Simulation summary

- SnCaSrN (space group Cmcm, #63): DFT-r2SCAN second-order elastic constant C11 96.8 GPa, second-order elastic constant C12 27.8 GPa, second-order elastic constant C13 32.2 GPa, second-order elastic constant C22 58.1 GPa, second-order elastic constant C23 38.5 GPa, second-order elastic constant C33 107 GPa
- Ba2GaBiO (space group P21/m): r2SCAN+rVV10 second-order elastic constant C11 59.3 GPa, second-order elastic constant C12 16.9 GPa, second-order elastic constant C13 21.2 GPa, second-order elastic constant C22 69.4 GPa, second-order elastic constant C23 33.4 GPa, second-order elastic constant C33 60.1 GPa
- Mg₂Ca₃Ba (space group P4/mmm, #123): DFT-r2SCAN second-order elastic constant C11 28.6 GPa, second-order elastic constant C12 12.1 GPa, second-order elastic constant C13 13.6 GPa, second-order elastic constant C33 30.7 GPa, second-order elastic constant C44 15.2 GPa, second-order elastic constant C66 16.2 GPa
- La3Pt4Si2 (space group C2/m): DFT-r2SCAN second-order elastic constant C11 143 GPa, second-order elastic constant C12 95.1 GPa, second-order elastic constant C13 85.3 GPa, second-order elastic constant C22 178 GPa, second-order elastic constant C23 107 GPa, second-order elastic constant C33 145 GPa
- Sn₃SrBr₈ (space group R-3m, #166): r2SCAN+rVV10 second-order elastic constant C11 32.3 GPa, second-order elastic constant C12 14.3 GPa, second-order elastic constant C13 12.9 GPa, second-order elastic constant C33 17.3 GPa, second-order elastic constant C44 7.7 GPa, second-order elastic constant C14 0.5 GPa
- Ir₄VLa₂Si₃ (space group P-4m2, #115): DFT-r2SCAN second-order elastic constant C11 267 GPa, second-order elastic constant C12 134 GPa, second-order elastic constant C13 126 GPa, second-order elastic constant C33 242 GPa, second-order elastic constant C44 77.0 GPa, second-order elastic constant C66 82.6 GPa
- Al₂La₃I₂ (space group C2/m, #12): r2SCAN+rVV10 second-order elastic constant C46 3.2 GPa
- La₄SrSe₅ (space group C2/m, #12): r2SCAN+rVV10 second-order elastic constant C11 100 GPa, second-order elastic constant C12 63.5 GPa, second-order elastic constant C13 42.7 GPa, second-order elastic constant C22 115 GPa, second-order elastic constant C23 28.2 GPa, second-order elastic constant C33 133 GPa
- GaZnLa₄N (space group Cmcm, #63): DFT-r2SCAN second-order elastic constant C44 17.2 GPa, second-order elastic constant C55 43.1 GPa, second-order elastic constant C66 17.1 GPa
- AlTi₆Si (space group P-6m2, #187): DFT-r2SCAN second-order elastic constant C11 174 GPa, second-order elastic constant C12 138 GPa, second-order elastic constant C13 72.0 GPa, second-order elastic constant C33 260 GPa, second-order elastic constant C44 71.3 GPa
- YCa₁₂Sr₃ (space group P4/mmm, #123): DFT-r2SCAN second-order elastic constant C11 22.6 GPa, second-order elastic constant C12 14.1 GPa, second-order elastic constant C13 15.4 GPa, second-order elastic constant C33 21.0 GPa, second-order elastic constant C44 13.6 GPa, second-order elastic constant C66 15.2 GPa
- TeO2 (space group Ima2): DFT-r2SCAN second-order elastic constant C44 28.6 GPa, second-order elastic constant C55 9.2 GPa, second-order elastic constant C66 15.8 GPa